Computed values

Within HSE06, a Ga atom occupying an Al lattice site next to a Ga atom occupying an Al lattice site (Ga$_{Al}$–Ga$_{Al}$) in alpha-Al$_{2}$O$_{3}$ (charge +1, spin 1/2, about C1 symmetry, nucleus: O with 2 Al at 1.86 to 1.91 Å and 1 Ga at 2.15 Å, with the most spin) is found to have an oxygen-17 hyperfine interaction tensor eigenvalue closest to zero of 53.3 MHz, a ¹⁷O HFC principal value A$_{ii}$ (second largest in magnitude) of 54.4 MHz, a ¹⁷O HFC principal value A$_{ii}$ (greatest in magnitude) of -253 MHz and a core spin-polarisation contribution to A$_{iso}$(¹⁷O) of 86.4 MHz. Within HSE06, a Ti atom occupying a Hf lattice site next to a Si atom occupying a Hf lattice site (Ti$_{Hf}$–Si$_{Hf}$) in monoclinic HfO$_{2}$ (P2$_{1}$/c) (charge +1, spin 1/2, about C1 symmetry, nucleus: O with 1 Si at 1.77 Å and 2 Hf at 2.35 to 2.50 Å, with the most spin) (remark: a lower, rearranged state exists) is found to have an oxygen-17 hyperfine interaction tensor eigenvalue closest to zero of 16.8 MHz, a ¹⁷O HFC principal value A$_{ii}$ (second largest in magnitude) of 17.0 MHz, a ¹⁷O HFC principal value A$_{ii}$ (greatest in magnitude) of -218 MHz and a core spin-polarisation contribution to A$_{iso}$(¹⁷O) of 67.3 MHz.